Simulation summary

- ZrTi7N8 (C2/m): PBEsol density of states within about 0.4 eV of the Fermi energy 0.397 states/eV per atom
- Sr3HfMoO7 (I4mm): WC density of states within about 0.4 eV of the Fermi energy 0.263 states/eV per atom
- Co3Ag2Cu (P3m1): PBE density of states within about 0.4 eV of the Fermi energy 0.817 states/eV per atom, spin polarization near the Fermi level -59.73 %, maximum spin magnetic moment on a single atom 1.737 Bohr magnetons
- ZrHf3Si8 (Cm), on the lattice of ZrTi3Si8: r²SCAN density of states within about 0.4 eV of the Fermi energy 0.196 states/eV per atom
- Hf2Zr5N7 (C2/m), 38% unlike-species pairs, C2/m ordering: PBEsol density of states within about 0.4 eV of the Fermi energy 0.313 states/eV per atom
- WTiV2O8 (Pm), +3.6% [010]/[001] shear strain: r²SCAN density of states within about 0.4 eV of the Fermi energy 0.297 states/eV per atom, spin polarization near the Fermi level 80.01 %, maximum spin magnetic moment on a single atom 1.636 Bohr magnetons
- Co3NiSi8 (Cmmm), +0.5% (001) biaxial strain: LDA density of states within about 0.4 eV of the Fermi energy 0.266 states/eV per atom, E(ε) − E(0) 0.562 meV per atom, half-trace of the in-plane stress tensor (compression negative) 1.671 GPa
- NbW3S8 (P-6m2), +2.4% equibiaxial strain in (0001), other strain components zero: GFN1-xTB (tight binding) (remark: doubtful: the average over energy may be far from the value at the Fermi level itself, and can even change the other way) density of states within about 0.4 eV of the Fermi energy 0.262 states/eV per atom